First-principles data

Task: estimate the r2SCAN+rVV10 and r2SCAN result for Ba2MgBi2 (#36) (remark: signs depend on the cell's orientation).
Answer: e15 coefficient -0.05 C m⁻², e24 coefficient -0.25 C m⁻², e31 coefficient 0.00 C m⁻², e32 coefficient -0.35 C m⁻² and e33 coefficient 0.48 C m⁻²